First-principles data

Formula; Space group; Theory; States at the Fermi level [per eV per atom]
Ga₃Ni₂La₃; C2/m; DFT-r2SCAN; 0.69
AlMn₆YGe₅; P6̄m2; DFT-r2SCAN; 0.48
Zr4CN3; R-3m; DFT-r2SCAN; 0.29
SnCaSr; P6₃/mmc; DFT-r2SCAN; 0.083
In₃Au₂Ba₃; Cmcm; DFT-r2SCAN; 0.65
Sr2Pt4Al3Si; P-4m2; DFT-r2SCAN; 0.46
CuRh₅Sc₂Si₂; P4/mbm; DFT-r2SCAN; 0.36
AgSc₂YC; P4/mmm; DFT-r2SCAN; 0.53
ZnFe₂Zr₈; C2/m; DFT-r2SCAN; 0.80
Ta₁₁O₂; P1; DFT-r2SCAN; 0.60
Rh₄La₂SrAs₄; Pmmm; DFT-r2SCAN; 0.45
PtRhCa₂N; P4/mmm; DFT-r2SCAN; 0.42
WInO₂; C2/m; r2SCAN+U; 0.18
RuFe₃V₄; P4/mmm; DFT-r2SCAN; 0.90
Pd₄TaTi; P4/mmm; DFT-r2SCAN; 0.33
In₂HfSc; P4/mmm; DFT-r2SCAN; 0.52